First-principles data

| Compound | Symmetry | Case | Method | Remark | Surface energy [J/m²] | lab value |
|---|---|---|---|---|---|---|
| Co | Fm-3m | (111) surface, 16.0 Å film | DFT-PBE | doubtful: it includes the strain energy of another functional's geometry | 2.08 | Co (Fm-3m): mean surface energy = 1.95 J/m² (solid-vapour, near melting point) |
| anatase-type ZrO2 | I41/amd | (001) surface, 8.1 Å film | MACE-MPA-0 (machine-learned potential) | - | 1.10 | ZrO2 (phase not stated): mean surface energy = 0.6 J/m² |
| hexagonal MgNa2Sn (10-10) | P6_3/mmc | slab thickness = 4.3 Å | PET-OMAD-S (machine-learned potential) | - | 0.53 | - |
| body-centered cubic Ta (001) | - | slab thickness = 21.3 Å | DFT-PBE | doubtful: it includes the strain energy of another functional's geometry | 2.48 | Ta (Im-3m): mean surface energy = 2.5 J/m² (at the melting point) |
| rhombohedral BrHg2P (11-20) | R3m | slab thickness = 6.5 Å | PW91 | doubtful: it includes the strain energy of another functional's geometry | 0.05 | - |
| Sr3P4 | Fdd2 | (010) surface, 8.6 Å film | DFT-PBE | doubtful: it includes the strain energy of another functional's geometry | 0.53 | - |
| orthorhombic Al2InP3 (100) | Cmc2_1 | slab thickness = 12.0 Å | MACE-MPA-0 (machine-learned potential) | - | 0.73 | - |
| monoclinic PdPt (100) | C2/m | slab thickness = 18.2 Å | EAM (force field) | - | 1.88 | - |
| demicheleite-(I) (BiIS) | - | (010) surface plane, slab thickness = 4.2 Å | DFT-PBEsol | - | 0.22 | - |
| InN (11-20) | - | slab thickness = 9.0 Å | DFT-r2SCAN | - | 1.53 | - |
| B20 NiSi (001) | P2_13 | slab thickness = 11.3 Å | DFT-PBEsol | doubtful: it includes the strain energy of another functional's geometry | 1.17 | - |
| monoclinic ordered W0.5Mo0.5Si2 (100) | C2/m | slab thickness = 15.6 Å | AM05 | doubtful: it includes the strain energy of another functional's geometry | 2.87 | - |
| orthorhombic tridymite (O2Si) | C222_1 | (110) surface plane, slab thickness = 4.4 Å | revPBE | doubtful: it includes the strain energy of another functional's geometry | 0.48 | O2Si (phase not stated): mean surface energy = 0.3 J/m² |
| Mg2SSe | R3m | (11-20) surface, 4.1 Å film | DFT-r2SCAN | doubtful: it includes the strain energy of another functional's geometry | 0.49 | - |
| MoGeSi | I4mm | (110) surface, 7.0 Å film | DFT-PBE | - | 1.87 | - |
| rhombohedral ordered InP0.5Sb0.5 (11-20) | R-3m | slab thickness = 8.0 Å | MACE-MPA-0 (machine-learned potential) | - | 0.31 | - |